When ScHfO [#129] is calculated with vdW-DF3-opt2, the density of states within about 0.2 eV of the Fermi level is 0.551 states/eV per atom.
We ran DFT-HSE06 on BaSr2MgO [P4/mmm] and found that its lowest optical phonon at the zone centre (negative if imaginary) is -55.05 cm⁻¹.
When stannite-type copper cadmium tin selenide (uniaxial strain ε = +4.5% along [001]) is calculated with PET-MAD-S 1.6 (machine-learned potential) (remark: without LO-TO splitting), the highest zone-center phonon frequency is 214 cm⁻¹.
We ran N12 on CsSbSe2 [#160] and found that its formation energy is -0.58 eV per atom.
We ran PET-MAD-S 1.6+D3(BJ) (machine-learned potential) on Ba2SrO3 [#164] and found that its lowest optical phonon at the zone centre (negative if imaginary) is 59.14 cm⁻¹, its mean lattice thermal conductivity at 300 K is 3.445 W/(m K), its lattice thermal conductivity across the c axis at 300 K is 3.509 W/(m K), its lattice thermal conductivity along the c axis at 300 K is 3.316 W/(m K) and its mean lattice thermal conductivity at 300 K with a single isotope of each element is 3.452 W/(m K).
We ran rSCAN on Fe3PdC [Pm-3m] and found that its density of states within about 0.2 eV of the Fermi level is 0.667 states/eV per atom, its spin polarisation near the Fermi level is -66.74 % and its largest spin moment on one atom is 2.856 μB.
When BaCdAu2Ag [F222] is calculated with HISS, the volume is 25.3 Å³ per atom.
We ran HISS+SOC on BaAs3 [#12] and found that its volume is 27.7 Å³ per atom.
When Sr2BaBN3 [#123] is calculated with DFT-HSE06, the formation energy is -0.87 eV per atom.
When Ir2Si [#189] is calculated with DFT-r2SCAN, the volume is 14.0 Å³ per atom.
When Ga4P2AsSb [#82] is calculated with DFT-HSE06, the calculated smallest direct gap is 1.496 eV.
When CdI2-type hafnium(IV) selenide (uniaxial strain ε = +1.6% along [1-100]) is calculated with rVV10, the energy relative to the unstrained cell is 2.111 meV/atom and the uniaxial stress, positive in tension is 1.636 GPa.
When Cd3HgTl4Cl4 [#121] (-1.2% (001) biaxial strain) is calculated with PET-OMat-S (machine-learned potential), the volume is 31.6 Å³ per atom.
When Sn3P4 [P-43m] is calculated with MGGAC, the hole mass (harmonic mean over directions) is 0.459 m_e.
We ran DFT-r2SCAN on ZrGeSiN4 [Imma] and found that its calculated band gap is 0.84 eV.
When Ti3NbC2N2 [#99] (lattice fixed to that of Ti3VC2N2) is calculated with DFT-r2SCAN (remark: doubtful), the resistivity from phonons at 300 K (in the basal plane) is 16.40 μΩ cm, the resistivity from phonons at 300 K (along c) is 29.73 μΩ cm and the electron-phonon coupling constant λ is 0.704.
We ran DFT-r2SCAN on AgBi3O6 [#10] and found that its formation energy is -0.97 eV per atom.
When NaCrTiS4 [#8] (at p = 10 GPa) is calculated with DFT-PBEsol (remark: without LO-TO splitting), the highest zone-center phonon frequency is 440 cm⁻¹.
We ran OFR2 on ZrVSi [#129] and found that its density of states within about 0.2 eV of the Fermi level is 0.480 states/eV per atom.
We ran evGW0@r2SCAN on tetragonal perovskite lead titanium oxide and found that its calculated band gap is 4.03 eV.
When Zn3InAlS6 [R3m] is calculated with LDA+U, the calculated smallest direct gap is 0.151 eV.
We ran r2SCAN+rVV10 on ZrW2S5Se [#8] (at p = 3 GPa) and found that its calculated band gap is 0.00 eV.
We ran DFT-PBEsol on ScSbO4 [#65] and found that its formation energy is -2.45 eV per atom.
When LaIrSn3 [I4mm] is calculated with revTPSS, the volume is 24.7 Å³ per atom.